uncovered (111) face of iridium, surface Ir atom (bonded to 9 Ir, and to O of the adsorbate; level with the adsorbate-free surface's top heavy atom; one of 2 alike) beside intact adsorbed acetylacetone (enol), coverage 0.98 per nm²
functional: RPBE ΔSCF on r²SCAN+rVV10 geometries
remark: its lab check passed, but had no case like this
Ir 4f7/2 XPS peak position on a Fermi-referenced binding-energy scale calibrated with one measured line: 60.48 eV
EB(Ir 4f7/2) − EB(substrate Ir 4f7/2): -0.33 eV